| Crystal | Case | Functional | Remark | Result |
|---|---|---|---|---|
| reaction of adsorbed RuOF₄ with adsorbed BH₂ to form adsorbed RuOF₃ and BH₂F on Ru(0001) | - | harmonic transition-state theory on optB88-vdW//rev-vdW-DF2 | the same calculation in rev-vdW-DF2 missed its lab check on barriers | log10 of the forward rate constant in s⁻¹ at 200 °C, per site at unit coverages 7.0; log10 of the forward rate constant in s⁻¹ at 300 °C, per site at unit coverages 8.1; log10 of the forward rate constant in s⁻¹ at 400 °C, per site at unit coverages 8.9 |
| conversion of adsorbed BH₃ and adsorbed fluorine into adsorbed BH₂ and adsorbed HF on Mo(321) | - | harmonic transition-state theory on r²SCAN+rVV10//rev-vdW-DF2 | the same calculation in rev-vdW-DF2 missed its lab check on barriers | log10 of the forward rate constant in s⁻¹ at 200 °C, per site at unit coverages -6.3; log10 of the forward rate constant in s⁻¹ at 300 °C, per site at unit coverages -2.9; log10 of the forward rate constant in s⁻¹ at 400 °C, per site at unit coverages -0.4; 300 °C reverse rate constant per site at unit coverages, log10(k/s⁻¹) 10.7 |
| the reaction Ir(chd)* + O* → Ir* + cyclo[CH(O)CHCH2CH2CHCH]* on Ir(211) | chd: 1,3-cyclohexadiene | harmonic transition-state theory on r²SCAN+rVV10//rev-vdW-DF2 | the same calculation in rev-vdW-DF2 missed its lab check on barriers; the barrier may be far too high, as the path may not begin at the reactant's lowest pose | log10 of the forward rate constant in s⁻¹ at 200 °C, per site at unit coverages -27.7; log10 of the forward rate constant in s⁻¹ at 300 °C, per site at unit coverages -20.5; log10 of the forward rate constant in s⁻¹ at 400 °C, per site at unit coverages -15.4; 300 °C reverse rate constant per site at unit coverages, log10(k/s⁻¹) -6.0 |
| the reaction RhCl(PF3)2* → Rh(PF3)2* + Cl* on Rh(111) precovered with 10.2 Si per nm² | 1.57 nm² cell | harmonic transition-state theory on optB88-vdW//rev-vdW-DF2 | the same calculation in rev-vdW-DF2 missed its lab check on clean surfaces' barriers; an adsorbed state may be short-lived; it may split as it lands; no saddle, as the path falls straight to the products; may be too fast, as any rise to the separated fragments isn't counted | log10 k_f(200 °C) in s⁻¹ 9.9; log10 k_f(300 °C) in s⁻¹ 10.3; log10 k_f(400 °C) in s⁻¹ 10.6 |